Simulation summary

amorphous Si3N4 surface with 4.3 NH2 nm⁻² and 4.3 NH nm⁻², reaction N-H* + HfCl4 → N-HfCl3* + HCl at a full inhibitor layer of trichloro(propyl)silane (bound by Si(nPr)Cl3 + H* → SiC3H7Cl2* + HCl; 2.6 per nm²), A = 1.16 nm² per cell by optB88-vdW//r²SCAN+rVV10 (remark: not checked against measurements; an unconfirmed saddle; its edge-sharing tetrahedra may be unusually reactive; one patch of a glass that a learned potential made; the slab has a lower form) -> transition-state energy relative to the separated reactants 1.36 eV, transition-state energy relative to the adsorbed state 2.17 eV, ETS(inhibited) − ETS(uninhibited), each at its best site 2.58 eV
amorphous SiO2 with 4.1 OH/nm², reaction Mo(cht)(CO)3 → Mo(cht)(CO)2* + CO (Mo(cht)(CO)3 = tricarbonyl(cycloheptatriene)molybdenum) at a full inhibitor layer of trimethoxy(propyl)silane (bound by Si(nPr)(OMe)3 + H* → SiC5H13O2* + CH4O; 2.8 per nm²), A = 1.45 nm² per cell by ωB97M-V//r²SCAN+rVV10 (remark: not checked against measurements; a structure isn't fully relaxed; from a constrained structure, not a true saddle; one patch of a glass that a learned potential made; the slab has a lower form) -> transition-state energy relative to the separated reactants 3.70 eV, transition-state energy relative to the adsorbed state 4.34 eV, ETS(inhibited) − ETS(uninhibited), each at its best site 3.34 eV